Crystal & Symmetry & Functional & Remark & Heat of formation [eV per atom] \\
\hline
Ba$_{3}$SrCo$_{2}$Pd$_{2}$N$_{2}$ & Fmmm & r²SCAN & - & -0.5 \\
MgGe$_{5}$ & P$\bar{6}$2m & PBEsol & - & 0.1 \\
AgSbS & C2/m & SG4 & doubtful: it relaxed to a cell whose proportions differ from the given one's by over 8% & 0.0 \\
SrPtGa$_{2}$Si & I4mm & r²SCAN+rVV10 & doubtful: it includes the strain energy of another functional's geometry & -0.7 \\
NbPt$_{3}$ & P4/mmm & LDA & - & -0.5 \\
ZnCN$_{2}$ (zinc carbodiimide) & R$\bar{3}$m & RPA@r²SCAN & - & 0.0 \\
LuAuO$_{2}$ & P6$_{3}$/mmc & N12 & - & -2.2 \\
SrAgZn$_{2}$Al & Imm2 & PBEsol & - & -0.2 \\
InSi$_{3}$C$_{3}$N & Pm & SCAN+rVV10 & - & -0.3 \\
KSrBiI6 & P312 & r²SCAN & - & -1.4 \\
BaCaC4N4S4 & C2 & PBEsol & - & -0.4 \\
In$_{2}$Ga$_{2}$N$_{3}$As & Pmm2 & BEEF-vdW & - & 0.0 \\